First-principles data

LiAl$_2$O$_2$N (#58) was studied in r²SCAN+rVV10, where its volume equals 10 Å³/atom.
CuCo$_2$RhTe$_6$ (#162) was studied in r²SCAN+rVV10, where its volume equals 21 Å³/atom.
Within PBEsol, Ti$_3$VCo$_2$O (#227) is found to have a volume of 12 Å³/atom.
NaTl5Sr9O12 (P31m) was studied in r²SCAN+rVV10, where its volume equals 19 Å³/atom.
ScCo$_2$As (#225) was studied in r2SCAN, where its volume equals 13 Å³/atom.
Within HSE06+D3, WBS$_3$ (#160) is found to have a volume of 15 Å³/atom.
TiIrVO$_6$ (#113) was studied in r2SCAN, where its volume equals 10 Å³/atom.
Rh$_2$TiIn (#12) was studied in r2SCAN, where its volume equals 16 Å³/atom.
Within r2SCAN, LaRhPO (#129) is found to have a volume of 17 Å³/atom.
Within r2SCAN, cesium dititanate (#12) is found to have a volume of 18 Å³/atom.
Pt3In5 (R-3m) was studied in r2SCAN, where its volume equals 21 Å³/atom.
Within PBEsol, NiPt$_2$ (#164) is found to have a volume of 14 Å³/atom.
Within r2SCAN, ordered PtSn$_{0.5}$Ge$_{0.5}$ (#187) is found to have a volume of 19 Å³/atom.
Nb$_5$Ge$_4$ (#62) was studied in r2SCAN, where its volume equals 17 Å³/atom.
Zn2Ni3O8 (C2/m) was studied in r²SCAN+U, where its volume equals 10 Å³/atom.
Within r2SCAN, Sc$_4$ZrN$_4$ (#166) is found to have a volume of 13 Å³/atom.
Within r²SCANh, PbBi$_4$Ge$_5$O$_{18}$ (#6) is found to have a volume of 15 Å³/atom.
Ti$_3$NbC$_4$ (#221) was studied in r2SCAN, where its volume equals 10 Å³/atom.
Within HSE06, CuZn$_4$AlS$_6$ (#4) is found to have a volume of 20 Å³/atom.
Within r2SCAN, Ni3InC (Cmcm) is found to have a volume of 12 Å³/atom.
Sc$_2$HfN$_3$ (#139) was studied in LAK, where its volume equals 12 Å³/atom.
Cs$_3$Ge$_{13}$Si$_4$ (#227) was studied in r2SCAN, where its volume equals 25 Å³/atom.
Within r2SCAN, Ta2Sb (P4/nmm) is found to have a volume of 22 Å³/atom.
La$_5$Cu$_3$GaSi$_4$BrF (#160) was studied in r²SCAN+rVV10, where its volume equals 22 Å³/atom.